Simulation summary

In₂Ga₄N₃Sb₃ [P3m1] by PBEsol -> lowest zone-center optical phonon frequency (negative if imaginary) 24.22 cm⁻¹
ZrAgGa₂ [P4/mmm], at a pressure of 1.5 GPa by r2SCAN -> lowest zone-center optical phonon frequency (negative if imaginary) 93.21 cm⁻¹
Li₂SiSSe₂ [Cmc2₁] by HSE06 -> lowest zone-center optical phonon frequency (negative if imaginary) 62.44 cm⁻¹
H2SO4 [C2/c] by rVV10 -> lowest zone-center optical phonon frequency (negative if imaginary) 51.99 cm⁻¹
CuAu-ordered CuInS₂ by PBEsol -> lowest zone-center optical phonon frequency (negative if imaginary) 65.28 cm⁻¹, isotropic average of the lattice thermal conductivity tensor at room temperature 13.04 W/m-K, lattice thermal conductivity perpendicular to the c axis at room temperature 14.07 W/m-K, κL along the c axis at room temperature 10.96 W/m-K, average lattice thermal conductivity of the isotopically pure crystal at room temperature 13.13 W/m-K [measured: CuInS2 (chalcopyrite, I-42d): thermal conductivity = 0.037 W/(cm K)]
LiRhF₄ [Cmmm], uniaxial [010] strain of +2.4%, laterally clamped by PET-MAD-S 1.6 (machine-learned potential) -> lowest zone-center optical phonon frequency (negative if imaginary) 36.99 cm⁻¹
PbSnSSe [P2/m], uniaxial strain ε = -0.5% along [100] by r2SCAN -> lowest zone-center optical phonon frequency (negative if imaginary) -83.58 cm⁻¹
LiSr₂AgO₄ [P4/mmm], uniaxial strain ε = +3% along [001] by AM05 -> lowest zone-center optical phonon frequency (negative if imaginary) 92.15 cm⁻¹
VZrS₃Te [P3m1], in the HfZrS₃Te lattice by rVV10 -> lowest zone-center optical phonon frequency (negative if imaginary) 19.56 cm⁻¹
Na₂ZnGeTe₄ [I-4] by PBEsol -> lowest zone-center optical phonon frequency (negative if imaginary) 25.14 cm⁻¹
InLuZn [P-62m], in the MgLuZn lattice by r2SCAN -> lowest zone-center optical phonon frequency (negative if imaginary) 71.45 cm⁻¹
RbNaMgO₂ [C2/c] by r²SCAN+D3(BJ) -> lowest zone-center optical phonon frequency (negative if imaginary) 64.38 cm⁻¹, mean clamped-ion dielectric constant 2.839, n∞ (orientational average) 1.685
BiOI [C2/m] by rVV10 -> lowest zone-center optical phonon frequency (negative if imaginary) 38.46 cm⁻¹
Cs₂HgClBr₃ [Immm], (100)-plane biaxial strain: +1%, cell clamped out of plane by r2SCAN -> lowest zone-center optical phonon frequency (negative if imaginary) 30.19 cm⁻¹, mean clamped-ion dielectric constant 3.313, n∞ (orientational average) 1.820
KGdTe₂ [R-3m], uniaxial strain ε = +1.6% along [0001] by PET-OMat-S (machine-learned potential) -> lowest zone-center optical phonon frequency (negative if imaginary) 82.10 cm⁻¹
Cd₂SSe [I4₁/amd], -1.5% (001) biaxial strain by r2SCAN -> lowest zone-center optical phonon frequency (negative if imaginary) 54.17 cm⁻¹
LuNbO4 [P2/c] by r²SCAN+D3(BJ)-ATM -> lowest zone-center optical phonon frequency (negative if imaginary) 113.7 cm⁻¹, mean clamped-ion dielectric constant 4.706, n∞ (orientational average) 2.169
CsCN [Pmmn] by HSE06 -> lowest zone-center optical phonon frequency (negative if imaginary) 29.86 cm⁻¹
V₂In [I4/mmm], -3% (001) biaxial strain by HSE06 -> lowest zone-center optical phonon frequency (negative if imaginary) 167.8 cm⁻¹
LiYF4 [P4/mmm] by PBEsol -> lowest zone-center optical phonon frequency (negative if imaginary) -89.84 cm⁻¹, mean clamped-ion dielectric constant 2.369, n∞ (orientational average) 1.539, refractive index difference ne − no -0.058 [measured: LiYF4 (I41/a): refractive index = 1.448 (at 1053 nm)]
β-Ga2O3 [C2/m], -3% biaxial strain in the (001) plane by PBEsol -> lowest zone-center optical phonon frequency (negative if imaginary) 104.9 cm⁻¹, isotropic average of the lattice thermal conductivity tensor at room temperature 19.19 W/m-K, average lattice thermal conductivity of the isotopically pure crystal at room temperature 19.43 W/m-K [measured: unstrained Ga2O3 (β, C2/m): thermal conductivity = 21 W/(m K)]
SrTeF₆ [C2/m] by PBEsol -> lowest zone-center optical phonon frequency (negative if imaginary) 16.61 cm⁻¹, mean clamped-ion dielectric constant 2.142, n∞ (orientational average) 1.464
LaTaGe [P4/nmm] by PBEsol -> lowest zone-center optical phonon frequency (negative if imaginary) 81.54 cm⁻¹, ρab (phonon-limited, 300 K) 33.11 μΩ cm, phonon-limited electrical resistivity ρc at room temperature 87.50 μΩ cm, electron-phonon mass enhancement parameter λ 0.311, electron MFP at room temperature 5.812 nm
InGa₂AlP₄ [P3m1], in the InGa₂AlAs₄ lattice by PBEsol -> lowest zone-center optical phonon frequency (negative if imaginary) 55.13 cm⁻¹
TaNi₆Zn [P-6m2] by PET-OMat-S (machine-learned potential) -> lowest zone-center optical phonon frequency (negative if imaginary) 102.3 cm⁻¹
YScAg2Ge2 [P3m1] by r2SCAN -> lowest zone-center optical phonon frequency (negative if imaginary) 83.16 cm⁻¹
VRhSb [F-43m] by r2SCAN -> lowest zone-center optical phonon frequency (negative if imaginary) 200.3 cm⁻¹
Pt₂NiCuAl₂ [R3m] by PET-OMat-S (machine-learned potential) -> lowest zone-center optical phonon frequency (negative if imaginary) 60.46 cm⁻¹
Cs₂HOCl [P2₁/m], in the Rb₂HOCl lattice by PBEsol -> lowest zone-center optical phonon frequency (negative if imaginary) 13.21 cm⁻¹, mean clamped-ion dielectric constant 2.991, n∞ (orientational average) 1.729
CsSnF₂Br [Cm] by PBEsol -> lowest zone-center optical phonon frequency (negative if imaginary) 46.05 cm⁻¹, mean clamped-ion dielectric constant 3.283, n∞ (orientational average) 1.812
SrSe2 [C2/c] by r2SCAN -> lowest zone-center optical phonon frequency (negative if imaginary) 56.75 cm⁻¹, isotropic average of the lattice thermal conductivity tensor at room temperature 1.713 W/m-K, average lattice thermal conductivity of the isotopically pure crystal at room temperature 1.726 W/m-K
K4CdAs2 [R-3m] by PBEsol -> lowest zone-center optical phonon frequency (negative if imaginary) 37.28 cm⁻¹, isotropic average of the lattice thermal conductivity tensor at room temperature 0.970 W/m-K, lattice thermal conductivity perpendicular to the c axis at room temperature 1.024 W/m-K, κL along the c axis at room temperature 0.861 W/m-K, average lattice thermal conductivity of the isotopically pure crystal at room temperature 0.973 W/m-K